Calculated properties

the gas-phase dissociative electron attachment e⁻ + SiMe(OH)3 → Si(OH)3 + CH3⁻ / r2SCAN-D4//ωB97X-D3(BJ) (remark: not checked against measurements) / 0 K thermochemical threshold energy: 3.93 eV
rock-salt MgO, (111) film at -1% biaxial strain, space group R-3m / DD-PBE0 on r2SCAN+rVV10 geometries (remark: not checked against measurements) / theoretical bandgap energy: 8.3 eV
HCl + Si(OH)₃(SiH₃) → SiCl(OH)₃ + SiH₄ (in water), 1 M undissociated species in pure water, implicit solvent only / PBE0-D3(BJ)/SMD//B3LYP-D4 (remark: checked against only a few measurements) / Gibbs free energy of reaction at 25 °C: -105.2 kJ mol⁻¹
one Fe atom on a free-standing 1H-NbS₂ monolayer with a top-bottom S vacancy pair at the closest possible separation / r2SCAN+rVV10 on rev-vdW-DF2 geometries (remark: this method missed its lab check; noisy, as this method makes the sheet falsely magnetic) / E_bind at the most favourable binding site, free-atom reference, positive when bound: 3.87 eV / penetration transition-state energy vs. free atom: -2.33 eV / energy at the global minimum site vs. adatom on the pristine sheet: 0.44 eV / energy of the penetration transition state referenced to the adatom on the pristine sheet: 1.98 eV
clean β-Ga₂O₃(010) surface, C atom (in C3H9Si; bonded to 3 H and Si; one of 3 alike) of the adsorbed product of the step SiMe3(NMe2) → SiMe3* + NMe2*, surface concentration Γ = 0.73 nm⁻² / r2SCAN on r2SCAN+rVV10 geometries (remark: the surface is metastable, as it has a lower form; the product may have lower forms) / ground-state Bader charge of C: -0.79 e / QTAIM charge of C in the presence of the core hole, including the hole's charge: -1.43 e / increase in the adsorbate's Bader electron population with the core hole (an overestimate of the charge transfer): 0.12 / difference between the highest and lowest initial-state C 1s shifts of like atoms: 0.15 eV
β-Si3N4(0001) with 6.0 NH2 and 6.0 NH per nm², band of the C-H stretch of CH3 bonded to N (the higher in wavenumber of 2 such; 2 modes per cell) at the reacting site after the step N-H* + SiMe3(NMe2) → N-SiMe2(NMe2)* + CH4, 1.5 nm² cell / rev-vdW-DF2 (remark: not checked against measurements; the product may have lower forms) / IR intensity per cell from the dynamic dipole normal to the surface: 2.8 km/mol
zinc-blende GeSi [F-43m], Ir on Ge's site / DD-RSH-CAM (remark: not converged with the cell's size; unreliable, as a larger cell changes the relaxation energy greatly) / mean energy of the phonons coupled to hole capture by a centre of charge -1: 30 meV
amorphous In-Ga-Zn oxide (In:Ga:Zn = 1:3:6), O atom (bonded to 4 Zn at 1.91 to 2.08 Å), defect-free, quenched sample 1 / LAK on r2SCAN geometries (remark: such values missed their lab check; a learned potential made the glass) / ¹⁷O NMR quadrupolar coupling parameter C_Q: 3.00 MHz
CHNC(CH3)NC adsorbed on Al/Co-terminated CoAl(110) / optB88-vdW//rev-vdW-DF2 (remark: the same calculation in rev-vdW-DF2 missed its lab check) / E_f [CH₄(g)/NH₃(g)/H₂(g) reference]: 4.73 eV
substrate-free ZrO₂ film 3 cation layers thick, cut parallel to the (210) plane of the antipolar Pbca crystal, bare slab, Miller indices for a 10.1 × 5.3 × 5.1 Å cell / r2SCAN+rVV10 (remark: the same calculation in HSE06 missed its lab check; it may have no barrier to the lower form; only metastable; the k-mesh can miss a band edge) / ionization energy from the bulk VBM at the surface with the higher vacuum level: 6.26 eV / E_vac − E_VBM(bulk) on the side with the lower vacuum level: 6.01 eV
amorphous SiO2 with 4.1 OH per nm², reaction [C2H2N3]* + Mo(CO)6 → [C2H2N3]Mo(CO)5* + CO at a full inhibitor layer of 1,2,4-triazole (bound by triazole + OH* → C2H2N3* + H2O; 3.4 per nm²), less one molecule per cell,, 1.45 nm² cell / optB88-vdW//r2SCAN+rVV10 (remark: not checked against measurements; from a constrained structure, not a true saddle; one patch of a glass that a learned potential made; the slab has a lower form) / energy of the transition state with respect to the separated reactants: 0.56 eV / activation barrier from the adsorbed state: 1.41 eV
surface reaction CH₃CH₂CH₃(ads) → CH₃CHCH₃(ads) + H(ads) on C49-TiSi₂(021) with Si termination (lattice parameters a < c < b) / rev-vdW-DF2 (remark: this method missed its lab check) / E_a from the adsorbed reactant: 1.41 eV / transition-state level on the energy profile, with the gas-phase reactant as zero: 1.13 eV
InP (indium phosphide) [P6₃mc, hexagonal], glide on (101̄0) with slip vector 1/3[1̄21̄0], d = 2.41 Å between the atomic planes on either side of the cut / PBEsol on r2SCAN geometries (remark: not checked against measurements) / γ_usf, relaxed parallel as well as perpendicular to the slip plane: 882 mJ/m²
α-PbO₂-structured TiO₂ with 4 Te replacing Ti for every 8 formula units, quasi-random site occupation (one cell), zero-stress geometry / LDA (remark: the same calculation in r2SCAN+rVV10 missed its lab check; functionals give different forms of the rutile cell; functionals give different forms of the α-PbO2-type cell; these methods wrongly put other TiO2 phases below rutile; the α-PbO2-type cell's phonons weren't tested) / total-energy difference (this phase minus rutile): -101.6 meV per formula unit
one excess Cu atom in amorphous Si-rich silicon nitride (SiN) hydrogenated to 13 at.% H, q = +1, mean over supercells / PBEsol on r2SCAN geometries (remark: not checked against measurements; the glass is a bond-switching model) / energy barrier to migrate 10 Å from the most stable site: 1.82 eV
amorphous Ga-Zn mixed oxide with a molar Ga-to-Zn ratio of 5:1, H atom (neighbours Ga at 1.59 Å (which has 3 O), Ga at 1.86 Å (3 O); nearest O at 2.35 and 2.47 Å) at an O vacancy holding one H (charge 0; as H on metal; the missing O was bonded to 3 Ga; nearest metals Ga at 1.8 Å, Ga at 1.9 Å, Ga at 2.3 Å, Ga at 2.9 Å and Ga at 3.3 Å) / LAK on r2SCAN geometries (remark: a learned potential made the glass; this form is never the stable one in HSE06) / s-projected atomic spin population (PAW sphere): 0.000 electrons
polar orthorhombic (Pca21) HfO2 with Al on 6.25% of the cation sites and compensating vacancies on 1.56% of the O sites, clamped to the polar phase's (001) plane at +2% biaxial strain, in its own lowest orientation, one quasi-random Hf30Al2O63 cell / PBEsol (remark: not checked against measurements) / pseudocubic short-axis length: 4.943 angstrom / intermediate axis length of the pseudocubic unit cell: 5.098 angstrom / pseudocubic long-axis length: 5.323 angstrom
the reaction NH3* → NH2* + H* on Pt(111) / harmonic transition-state theory on rev-vdW-DF2 (remark: this method missed its lab check on barriers) / log10 of the forward rate constant in s⁻¹ at 200 °C: -0.3 / log10 of the forward rate constant in s⁻¹ at 300 °C: 2.0 / log10 of the forward rate constant in s⁻¹ at 400 °C: 3.5 / log₁₀(k_−1/s⁻¹), reverse step, per site with θ = 1 for each reacting adsorbate, T = 300 °C: 6.7 / log10 of the reactive sticking coefficient at 300 °C: -3.8
reaction 23 Mo(s) + Mo(C6H6)2(g) → 12 Mo2C(s) + 6 H2(g) / optB88-vdW//rev-vdW-DF2 (remark: this method missed its lab check, putting depositions too far uphill) / reaction energy (electronic): -7.98 eV / Gibbs free energy of reaction at 200 °C and 1 bar partial pressure of each gas: -12.34 eV / Gibbs free energy of reaction at 300 °C and 1 bar partial pressure of each gas: -12.92 eV / Gibbs free energy of reaction at 400 °C and 1 bar partial pressure of each gas: -13.53 eV
bare W(110), surface W atom (bonded to 10 W, and to F of the adsorbate; level with the adsorbate-free surface's top heavy atom; one of 4 alike) beside reacted XeF2 (split into Xe (on W) and 2 × F (on W)), coverage 0.88 per nm² / PBEsol ΔSCF on r2SCAN+rVV10 geometries (remark: its lab check passed, but had no case like this; other products may be lower) / Fermi-referenced W 4f7/2 XPS binding energy calibrated to a single measured peak: 31.41 eV / ΔE_B(W 4f7/2) relative to the substrate line: 0.02 eV
polar orthorhombic ZrO₂ (space group 29) with cation-site Sr at 3.12% and compensating O vacancies on 1.56% of the O sublattice, (001)-oriented film at +2% epitaxial strain, biaxial, one Zr₃₁SrO₆₃ special quasirandom structure, uniform switching in which polar layers become spacers and vice versa / PBEsol (remark: the same calculation in r2SCAN+rVV10 missed its lab check; real films switch at far lower fields) / homogeneous-switching coercive field from the path's steepest slope, forward: 24.4 MV/cm / intrinsic coercive field from max. dE/dP along the path, backward switching: 17.5 MV/cm
gaseous GaMe(NMe3), name: methyl(trimethylamine)gallium / binary-encounter-Bethe (BEB) theory on Hartree-Fock orbitals with an ωB97M-V threshold (remark: not checked against measurements) / total electron-impact ionization cross section at 50 eV: 16.4 Å² / total electron-impact ionization cross section at 70 eV: 17.2 Å² / total electron-impact ionization cross section at 100 eV: 16.6 Å² / total electron-impact ionization cross section at 200 eV: 13.2 Å² / total electron-impact ionization cross section at 500 eV: 7.88 Å² / total electron-impact ionization cross section at 1000 eV: 4.85 Å²
polar orthorhombic (Pca21) HfO₂ with Ga on 12.5% of the cation sites and Nb on 12.5% of the cation sites, zero stress, single Hf₂₄Ga₄Nb₄O₆₄ SQS, single domain, axis 1 ∥ long axis, axis 3 ∥ P (fluorite reference) / PBEsol (remark: not checked against measurements; functionals disagree widely) / d33,f of a substrate-clamped film along the c axis: -4.78 pm/V
GaN (101̄0) surface, otherwise clean, reaction Cl* + H* → HCl(g) (recombinative desorption) at two top atoms that surface each other across a trough (Ga-Cl and N-H), 1.32 nm² simulation cell / r2SCAN+rVV10 / zero-point vibrational energy (ZPVE) correction to the reaction energy for forming the separated products: -0.16 eV